- LiAlSe2 in I-42d, neutral Se vacancy, 32-atom cell, from the pure elements: DFT (LDA) (remark: doubtful: it includes the strain energy of another functional's geometry) formation energy E_f 3.32 eV
- antiperovskite Sr3SnO in Pm-3m, #221, Si substitutional on Sn, 1-in-7 replacement: PET-OMat-S (machine-learned potential) ΔE_sub 1.12 eV
- VCr2AlB4 in Pmmm, #47, W substitutional on Cr, 1-in-8 replacement: MS-B86bl D(E) averaged from about 0.4 eV below to about 0.4 eV above E_F 0.374 states/eV per atom
- Cs6AlSb3 in P2_1/m, #11, (0 1 0) facet, 6.4 Å thick layer: DFT-HSE06 VBM depth below vacuum 1.92 eV
- CaNi4Sn6 in I-42m, (001) surface, 14.0 Å film: PET-OMat-S (machine-learned potential) E_surf 0.51 J m-2
- ZrMnIr in C2/m, #12: HSEsol D(E) averaged from about 0.4 eV below to about 0.4 eV above E_F 0.636 states/eV per atom, spin polarization near the Fermi level 0.06 %, largest on-site spin moment 3.641 μB
- Ta2MoPt in P4/mmm, #123: OFR2 calculated E_g 0.00 eV
- Mg4TiPt5 in P4/mmm, #123, (1 1 0) facet, 8.3 Å thick layer: v2-sregTM D(E) averaged from about 0.2 eV below to about 0.2 eV above E_F 0.465 states/eV per atom
- SrPdP in I4_1md, #109, (1 0 0) facet, 8.4 Å thick layer: r2SCAN+SOC D(E) averaged from about 0.2 eV below to about 0.2 eV above E_F 0.618 states/eV per atom
- Au8Al in C2/m, (100) surface, 17.6 Å film: DFT-HSE06 calculated E_g 0.00 eV
- Ag2CuInSe4 in I-42m, (100) surface, 7.1 Å film: r2SCAN+SOC D(E) averaged from about 0.2 eV below to about 0.2 eV above E_F 0.387 states/eV per atom
- Ti2AlN in P63/mmc, Pb substituting for Ti, 25% Pb: DFT-HSE06 (remark: doubtful: the average over energy may be far from the value at the Fermi level itself, and can even change the other way) D(E) averaged from about 0.4 eV below to about 0.4 eV above E_F 0.349 states/eV per atom